Q: What does DFT (LDA) give for ferroelectric orthorhombic (Pca2_1) ZrO$_{2}$ with 1.56% uncompensated oxygen vacancies (per O site) ((111) film, biaxial misfit strain -2%, Zr$_{32}$O$_{63}$ computational cell) (remark: not checked against measurements)?
A: The calculated band gap E$_{g}$ (counting any defect levels) is 1.40 eV.

Q: What does PBEsol + Boltzmann transport with a constant mean free path give for hcp Ca (structure optimized with r2SCAN) (remark: the same calculation in r2SCAN missed its lab check; the mean Hall coefficient's sign depends on the scattering that is assumed)?
A: The weak-field ordinary Hall coefficient at 295 K with the magnetic field along the a axis is 3.03 ×10⁻¹⁰ m³/C, the ordinary weak-field Hall coefficient at 295 K with the field along the c axis (negative for electron-like carriers) is 8.16 ×10⁻¹⁰ m³/C and the direction-averaged ordinary low-field Hall coefficient R$_{H}$ at 295 K (negative for electrons) is 4.74 ×10⁻¹⁰ m³/C.

Q: What does RPBE//rev-vdW-DF2 give for the PH$_{2}$ adsorbate on Cu(111) (remark: the same calculation in rev-vdW-DF2 missed its lab check)?
A: The E$_{form}$ using PH$_{3}$ gas and H$_{2}$ gas as references is -0.20 eV.

Q: What does DFT-HSE06 give for Mg and Ti co-doped wurtzite Al$_{0.67}$Sc$_{0.33}$N (2.08% and 2.08% of cation sites, respectively) (fully relaxed, single Al$_{30}$Sc$_{16}$TiMgN$_{48}$ SQS) (remark: not checked against measurements)?
A: The a lattice parameter is 3.275 Å and the c-axis lattice constant is 4.988 Å.

Q: What does LAK on r2SCAN geometries give for a Ga atom (bonded to 5 O; to 4 O without the defect; 3.62 Å from the defect) at an O vacancy (charge +2; the missing O was bonded to 3 Ga; nearest metals Ga at 2.5 Å, Ga at 2.6 Å, Ga at 2.8 Å, Zn at 3.5 Å and Ga at 3.6 Å) in non-crystalline In–Ga–Zn oxide with [In]:[Ga]:[Zn] = 1:2:1 (remark: such values missed their lab check; a learned potential made the glass; includes a lasting rearrangement of the glass)?
A: The ⁷¹Ga quadrupole coupling constant (C_Q) is -15.1 MHz.

Task: estimate the HSE06+rVV10 on r2SCAN+rVV10 geometries result for one gallium atom on free-standing graphene with a six-atom hole (one ring) whose 6 rim atoms are replaced by nitrogen (remark: not checked against measurements; leaving the opening costs more).
Answer: through-sheet diffusion barrier from where the atom lands 0.03 eV

Q: What does CCSD(T)//ωB97X-D3(BJ) give for the gas-phase dissociative ionization e⁻ + AlMe2Br → AlMe2⁺ + Br + 2 e⁻ (remark: not checked against measurements)?
A: The thermochemical onset at 0 K is 10.74 eV.

Task: estimate the HSE06 on r2SCAN+rVV10 geometries result for Sc-doped wurtzite GaN with Sc on 16.7% of cation sites ((0001) film, ε$_{xx}$ = ε$_{yy}$ = -2%, single SQS cell (Ga$_{40}$Sc$_{8}$N$_{48}$)) (remark: this method missed its lab check).
Answer: calculated band gap E$_{g}$ (counting any defect levels) 3.73 eV

Q: What does LAK on r2SCAN geometries give for an O atom (bonded to 1 In, 1 Ga and 1 Zn; 1.93 Å from the defect) at interstitial H (charge -1; as a hydroxyl; nearest metals Zn at 2.3 Å, In at 2.5 Å, Ga at 2.6 Å, In at 2.8 Å and In at 3.4 Å) in non-crystalline In–Ga–Zn oxide with [In]:[Ga]:[Zn] = 3:2:1 (remark: such values missed their lab check; a learned potential made the glass; it may ionize in a larger cell; metals trap two of the electrons, and in HSE06 such forms are almost never as stable as charge +1)?
A: The nuclear quadrupole coupling constant C_Q of ¹⁷O is 4.31 MHz.

Q: What does DFT-r2SCAN give for an In atom (bonded to 5 O and 1 H; to 6 O without the defect; 2.19 Å from the defect) at interstitial H (charge -1; as H on metal; nearest metals In at 1.9 Å, In at 2.2 Å, In at 2.6 Å, In at 3.2 Å and In at 3.3 Å) in non-crystalline In–Ga–Zn oxide with [In]:[Ga]:[Zn] = 10:1:1 (remark: not checked against measurements; a learned potential made the glass; usually not the lowest form at this charge; without the cell's charged background, about 0.2 eV higher per unit of positive charge; with the core hole its sign may differ)?
A: The initial-state chemical shift of the In 1s binding energy from its mean in the defect-free film is -0.11 eV and the initial-state chemical shift of the In 1s XPS binding energy from the same atom's defect-free value is -0.10 eV.

Q: What does LAK on r2SCAN geometries give for an In atom (bonded to 6 O; 2.65 Å from the defect) at an O vacancy (charge +2; the missing O was bonded to 2 In and 2 Zn; nearest metals Zn at 2.2 Å, Zn at 2.4 Å, In at 2.5 Å, In at 2.7 Å and Ga at 2.9 Å) in non-crystalline In–Ga–Zn oxide with [In]:[Ga]:[Zn] = 2:1:1 (remark: such values missed their lab check, which had only other elements; a learned potential made the glass; includes a lasting rearrangement of the glass)?
A: The C_Q(¹¹⁵In) is 323 MHz.

Q: What does binary-encounter-Bethe (BEB) theory on Hartree-Fock orbitals with an ωB97M-V threshold give for gaseous NCl (name: nitrogen monochloride) (remark: not checked against measurements)?
A: The k$_{iz}$ (Maxwellian, T$_{e}$ = 2 eV) is 6.6e-17 m³/s, the k$_{iz}$ (Maxwellian, T$_{e}$ = 3 eV) is 6.5e-16 m³/s, the k$_{iz}$ (Maxwellian, T$_{e}$ = 5 eV) is 4.9e-15 m³/s and the k$_{iz}$ (Maxwellian, T$_{e}$ = 10 eV) is 2.8e-14 m³/s.